DFT results

At the DD-r²SCAN level, Al on La's site next to Ge on La's site in hexagonal La2O3 [P-3m1] (in its lowest form at each charge) (remark: depends on the cell's size; not checked against measurements) shows a charge-state -3 relaxation volume, Fermi level pinned to the valence band edge of 8.9 Å3, a relaxation volume (charge state -3, electron reservoir at the CBM) of 7.5 Å3, a dE_f/dε_∥ ((001) biaxial strain, tension positive, charge state -3, E_F = E_VBM) of -122 meV/%, a strain derivative of the defect formation energy for uniaxial stress along [100] (tensile strain positive), charge state -3, E_F at the VBM, minimum over defect orientations of -91 meV/% and a maximum strain derivative of the defect formation energy over orientations, uniaxial tension along [100], charge state -3, Fermi level at the VBM of 11 meV/%. According to r2SCAN meta-GGA, one H atom captured by the Mo monovacancy in MoSi2 [I4/mmm] (nearest neighbors of H: 1 Si) (remark: rough, from a coarse k-mesh) has a V_rel of 0.0 Å3.